DFT results

the reaction NiCp2* + H* → Ni(Cp)* + CpH* on Al-terminated Ni2Al3(10-11) was studied in rev-vdW-DF2 (remark: this method puts whole depositions too far uphill), where its ΔE of reaction with adsorbates at infinite separation equals -3.02 eV.

Within RPBE//r2SCAN+rVV10, the etch step (*Si)2(*SiI)SiI + F2(g) → (*Si)2SiIF + *SiIF (F2 breaking the Si-Si dimer bond) on Si(100)-(2×1):I with one I per dimer atom (1.18 nm² supercell) (remark: not checked against measurements; a ligand bridges two atoms, which the equation doesn't show; includes the strain of a crowded layer) is found to have an energy of the product state with respect to the non-interacting reactants of -4.75 eV.

the reaction SiH3CH3* → CH3* + SiH3* on Si-terminated CoSi2(111) precovered with 5.4 CH3 per nm² (1.12 nm² surface supercell) was studied in RPBE//rev-vdW-DF2 (remark: not checked against measurements; the surface itself rearranges; the layer rearranges into a lower form than its reference), where its ΔE of reaction with adsorbates at infinite separation equals -0.47 eV.

the reaction N2O* → N2* + O* on Ru(0001) precovered with 1.9 (MeCp) per nm² (1.59 nm² cell) was studied in optB88-vdW//rev-vdW-DF2 (remark: not checked against measurements), where its ΔE of reaction with adsorbates at infinite separation equals -2.84 eV.

the reaction CF3C(O)2CHC(CF3)O* → hfac* + O* on Ir(100) (hfac: hexafluoroacetylacetonate) was studied in r2SCAN+rVV10//rev-vdW-DF2 (remark: not checked against measurements), where its ΔE of reaction with adsorbates at infinite separation equals -0.59 eV.

Within r2SCAN+rVV10//rev-vdW-DF2, the reaction CH3CH(CH3)CH3* → CH3C(CH3)CH3* + H* on Al-terminated NiAl(100) (remark: not checked against measurements) is found to have a ΔE of reaction with adsorbates at infinite separation of -0.47 eV.

Within optB88-vdW//rev-vdW-DF2, the reaction Zr(CH3CH(CH2)CH3)Br3* + H* → ZrBr3* + CH3CH(CH3)CH3* on Al-terminated D023-ZrAl3(110) (remark: this method puts whole depositions too far uphill) is found to have a ΔE of reaction with adsorbates at infinite separation of 0.10 eV.

The etch step *RuF4 + *F → RuF5(g) (the Ru is an adatom, and takes F from the terrace) on RuAl(110) with 1.0 F per square nanometre adsorbed on its terrace (surface unit cell of 1.00 nm²) was studied in rev-vdW-DF2//r2SCAN+rVV10 (remark: not checked against measurements; its electronic state is in doubt; r2SCAN+rVV10's magnetism here may be an artefact; the open-shell product is less sure), where its reaction energy with the separated products as the final state equals 6.26 eV and its energy to desorb the gaseous product from its lowest-energy adsorbed form found equals 5.26 eV.

Within HSE06-D3(BJ)//r2SCAN+rVV10, the etch step (*Ge)GeBr3 + Br(g) → *Ge• + GeBr4(g) (Br• breaking the last Ge-Ge back bond; once the site has reacted with 2 HBr) on H-terminated Ge(100)-(2×1), one H per dimer atom (surface unit cell of 1.28 nm²) (remark: not checked against measurements; its electronic state is in doubt; without the halogen atom's spin-orbit coupling) is found to have a ΔE from separated reactants to adsorbed products, prior to desorption of -1.29 eV.

Within optB88-vdW//rev-vdW-DF2, the reaction SiClI* → SiCl* + I* on Si/Ti-terminated Ti5Si3(0001) (remark: not checked against measurements; the program warned about an electronic state) is found to have a ΔE of reaction with adsorbates at infinite separation of -0.83 eV.

CNH* → CN* + H* on Ni/Si-terminated NiSi(111) was studied in RPBE//rev-vdW-DF2 (remark: not checked against measurements), where its ΔE of reaction with adsorbates at infinite separation equals -0.17 eV.

Within RPBE//r2SCAN+rVV10, the reaction F* + H* → HF(g) (recombinative desorption) at the two atoms of one dimer (Ge-F and Sn-H) on otherwise hydrogen-covered germanium (001)-(2×1) surface (surface cell area 2.56 nm²) (remark: not checked against measurements) is found to have an energy change of reaction, final state = separated products of 0.80 eV, a reaction energy to the adsorbed products, before desorption of 0.79 eV and a desorption energy of the volatile product of 0.01 eV.

Within rev-vdW-DF2//r2SCAN+rVV10, the reaction CH3* + H* → CH4(g) (recombinative desorption) at two top atoms that face each other across a trough (In-CH3 and As-H) on otherwise clean InAs(110) surface (surface cell area 1.57 nm²) (remark: not checked against measurements) is found to have an energy change of reaction, final state = separated products of -0.86 eV, a reaction energy to the adsorbed products, before desorption of -1.01 eV and a desorption energy of the volatile product of 0.14 eV.

Within r2SCAN+rVV10, the etch step *AlF2 + *O + HF(g) + H2O(g) → *AlF2-F + *O-H + H2O(g) (HF splitting its H-F bond over AlF2 and O, with H2O as the proton's relay) on fluorinated α-Al2O3(0001), with 5.1 terminal F and 5.1 bridging F per nm² (1.37 nm² cell) (remark: not checked against measurements; other bonds change too; the product isn't quite the equation's) is found to have an energy of reaction for infinitely separated reactants and products of -0.46 eV and a reaction energy before product desorption (relative to isolated reactants) of -1.68 eV.

Within RPBE//rev-vdW-DF2, the reaction Al(hfac)(CH$_{3}$)* → Al(CH$_{3}$)* + hfac* on Rh(100) (hfac: hexafluoroacetylacetonate) (remark: this method puts whole depositions too far uphill) is found to have a ΔE of reaction with adsorbates at infinite separation of 0.41 eV.

Within RPBE//r2SCAN+rVV10, the reaction O-H* + Ti(OtBu)4 → O-Ti(OtBu)3* + tBuOH (first ligand exchange) on hydroxylated anatase TiO$_{2}$(001) with 4.7 terminal OH/nm² (surface cell area 1.28 nm²) (remark: not checked against measurements) is found to have an E$_{rxn}$ (separated products vs. separated reactants) of 0.39 eV.